Simulation summary

Compound & Space group & Method & Remark & Result \\
\hline
TiTaZrAl5 & P4/mmm & GGA-PBEsol & without LO-TO splitting & highest optical phonon frequency at Γ 319 cm⁻¹ \\
BaSi & Cmcm & PBE+D3 & - & DOS near E_F (about ±0.2 eV) 0.338 states/eV per atom; Fermi velocity averaged over the Fermi surface 3.316 10⁵ m/s \\